Calculated properties

Within HSE06, Sr2AuTaO6 (space group P21/m) is found to have a complexity factor of the holes in HSE06 of 2.1, a hole mass in HSE06, in the lightest direction of 4.65 mₑ, a hole mass in HSE06, in the heaviest direction of 9.16 mₑ, a least vertical distance from the holes' band to the next, near its edge, in HSE06 of 0.01 eV, an assured complexity factor of the holes in HSE06 of 0.3 and an assured density-of-states mass of the holes in HSE06 of 2.24 mₑ.